First-principles data

At the RPBE//rev-vdW-DF2 level, the reaction CHCCHCO* → CHCCHC* + O* on Rh(111) shows an activation barrier from the adsorbed reactant of 1.76 eV and an energy of the transition state relative to the gas-phase reactant of -0.84 eV. At the r2SCAN+rVV10 level, dicobalt hexacarbonyl tert-butylacetylene adsorbed on β-Si3N4(0001) with 6.0 F and 6.0 NH per nm² (molecular adsorbate, areal density 0.67 nm⁻²) shows a deformation energy of the surface of 0.02 eV, a deformation energy of the adsorbate of 0.02 eV, an interaction energy of the deformed adsorbate and surface of -0.94 eV and a nonlocal dispersion term of the adsorption energy of -0.67 eV. According to PBEsol ΔSCF on r2SCAN+rVV10 geometries, an F atom (in F5W; bonded to W, and to Zr of the surface; F-W 2.06 Å, F-surface Zr 2.19 Å) of reacted WF6 (split into F5W (on O and Zr) and F (on Zr)) on bare monoclinic ZrO2(-111) (coverage 0.75 per nm²) (remark: not checked against measurements; other products may be lower) has a core-level F 1s binding-energy shift (relative to F bonded to W in gaseous WF6) of -3.07 eV. According to ωB97X-D3(BJ), gaseous nPr⁻ (singlet, anion of: propyl radical) (remark: the ion is at best metastable) has a least positive Hirshfeld charge on one CH2 group of -0.67 e, a most positive Hirshfeld charge on one CH2 group of -0.17 e and a Hirshfeld charge on the CH3 group of -0.16 e. At the rev-vdW-DF2 level, the reaction Zn(Me-amd)(C2H5)* → Zn(C2H5)* + Me-amd* on Ir(111) (Me-amd: N,N'-dimethylacetamidinate) (remark: this method missed its lab check; no saddle was found on the path) shows an energy of the proposed path's top above the adsorbed reactant of 0.09 eV and an energy of the proposed path's top relative to the gas-phase reactant of -2.97 eV. According to B3LYP-D4/C-PCM, TS3 for Si–Ge bond cleavage in SiF$_{3}$-GeH$_{3}$ (SiGe cluster model) by aqueous OH⁻ (3 further explicit waters, etchant at 1 mol/L, associative path; at this point: Si-Ge breaks) has a Si-Ge distance (bond to the leaving group) of 3.338 Å and a magnitude of the imaginary frequency of 93 cm-1. At the r2SCAN+rVV10 level, imidazole adsorbed on Si(100)-(2×1), with one Cl on each dimer atom (molecular adsorbate, areal density 0.85 nm⁻²) (remark: a bond of the surface opens) shows a net Bader charge on the adsorbate of 0.02 e and a vacuum level shift on adsorption of -1.42 eV. According to PBE0-D3(BJ)//ωB97X-D3(BJ), the gas-phase dissociative ionization e⁻ + SiPhF2 → SiPhF + F⁺ + 2 e⁻ (remark: not checked against measurements) has a thermochemical threshold energy at 0 K of 22.49 eV. At the PBE0-D3(BJ)/SMD//B3LYP-D4 level, the aqueous cleavage of the Si-H bond of Si(OH)2F-H by HF (3 further explicit waters, etchant at 1 mol/L, an alternative to the lowest path found, associative path) (remark: this method missed its lab check) shows a Gibbs energy barrier at 25 °C (largest rise from the reactants or any minimum reached first) of 67.6 kJ/mol. At the optB88-vdW//rev-vdW-DF2 level, the reaction cyclo[CH2CHCHCHCHCH]* → C6H6* + H* on Si-terminated Mo3Si(110) (remark: the same calculation in rev-vdW-DF2 missed its lab check) shows an activation barrier from the adsorbed reactant of 0.99 eV. According to r2SCAN+rVV10 on rev-vdW-DF2 geometries, an ordered monolayer of the carboxylic acid C13H23F3O2 (R-COOH → RCOO* + H*, R = 12,12,12-trifluorododecyl, H* on a surface anion) on clean ($\bar{1}$11) surface of monoclinic HfO$_{2}$ (areal density 4.58 nm⁻², 2-molecule supercell) (remark: not checked against measurements) has a reaction energy per molecule (from the uncoated surface and the gas, negative if favourable) of -3.07 eV. According to optB88-vdW//rev-vdW-DF2, the reaction SiBrI2* → SiI2* + Br* on Si-terminated TiSi(210) (axes b < c < a) (remark: the same calculation in rev-vdW-DF2 missed its lab check; no saddle was found on the path) has an energy of the proposed path's top above the adsorbed reactant of 0.03 eV.